Computed values

Crystal & Space group & Functional & Result \\
\hline
CaSiAs2 & I-42d & DFT (r2SCAN) & EFG tensor eigenvalue V_zz for Ca 3.41 ×10²¹ V/m²; quadrupole asymmetry parameter for calcium 0.00; absolute value of the nuclear quadrupole coupling constant of calcium 3.37 MHz; Ca NQR frequency ν_NQR (highest line) 0.722 MHz; EFG tensor eigenvalue V_zz for Si 2.24 ×10²¹ V/m²; quadrupole asymmetry parameter for silicon 0.00 \\
Mg3NiPd2Ga3 & P-62m & DFT (r2SCAN) & ε_1 at 633 nm -16; imaginary part of the dielectric constant at a wavelength of 633 nm 15 \\
YCuC & C2/m & DFT (r2SCAN) & L* value 74; CIE a* 2; CIELAB yellow-blue coordinate b* 2; colour coordinate C* (CIELAB) 3 \\
Y2Ni4PtGe3 & P-4m2 & DFT (r2SCAN) & 4d-projected electron count per Y site in the occupied bands 2.1; mean energy of the filled yttrium 4d states measured from the Fermi level -2.81 eV; 3d-projected electron count per Ni site in the occupied bands 8.9; mean energy of the filled nickel 3d states measured from the Fermi level -2.04 eV; 5d-projected electron count per Pt site in the occupied bands 9.0; mean energy of the filled platinum 5d states measured from the Fermi level -3.72 eV \\
Cs2KYAs2 & Ibam & r²SCAN+rVV10 & effective electron mass in the c direction 0.31 mₑ; a-axis electron effective mass 0.39 mₑ; electron effective mass m_e* along the b direction 0.56 mₑ \\
K3Na2OsO6 & C2/m & hybrid DFT (HSE06) & calculated band gap 1.3 eV \\
Sr2InTiS5 & Cmc21 & r²SCAN shifted to the HSE06 gap & RI (long-wavelength limit) 2.28; high-frequency dielectric constant ε_∞ 5.20; optical constant n at 589 nm 2.39; birefringence in the long-wavelength limit 0.065; birefringence Δn at 589 nm 0.125; optical absorption edge at 1 μm⁻¹ (direct transitions only) 2.53 eV \\
V6Mo5Ni & Immm & DFT (r2SCAN) & shortest V–Mo distance 2.58 angstrom; shortest V–Ni distance 2.64 angstrom \\
Na8Cu5O10 & Cm & DFT (r2SCAN) & density-of-states mass of conduction electrons 2.2 mₑ; N_C (300 K) 8.2e+19 cm^-3; energy distance to the next-lowest conduction band with the same spin orientation 0.17 eV; effective mass (holes) 17 mₑ; valence-band density-of-states effective mass 18 mₑ; N_v at 300 K 2e+21 cm^-3 \\
CaNb2O6 & C2/m & DFT (r2SCAN) & absolute value of the nuclear quadrupole coupling constant of niobium 32.6 MHz; Nb NQR frequency ν_NQR (highest line) 5.21 MHz \\
BiMnSbO6 & P-31c & r²SCAN+U & absolute value of the nuclear quadrupole coupling constant of manganese 2.80 MHz; Mn NQR frequency ν_NQR (highest line) 0.840 MHz; EFG tensor eigenvalue V_zz for Sb 5.25 ×10²¹ V/m²; quadrupole asymmetry parameter for antimony 0.01; absolute value of the nuclear quadrupole coupling constant of antimony 68.9 MHz; Sb NQR frequency ν_NQR (highest line) 20.7 MHz \\
YNi2B2C & I4/mmm & DFT (r2SCAN) & ratio of absorption cross-section to particle volume for a small sphere suspended in water at wavelengths of 400 to 700 nm 17 μm²/μm³; ratio of absorption cross-section to particle volume for a small sphere suspended in water at wavelengths of 700 to 1350 nm 6.9 μm²/μm³ \\